- (101) surface of α-cristobalite SiO₂ with a single-silanol density of 4.9 nm⁻², S atom (in Cl2HMoOS; bonded to H and Mo; accepting an H bond from O) of the adsorbed product of the step O-MoOCl3* + H2S → O-MoOCl2(SH)* + HCl (earlier: MoOCl4 binds at O-H and loses Cl as HCl), coverage 0.61 per nm²: HSE06 ΔSCF on r2SCAN+rVV10 geometries (remark: not checked against measurements; the product may have lower forms) S 2p3/2 core-level shift with respect to S bound to 2 H atoms in gaseous H₂S -1.74 eV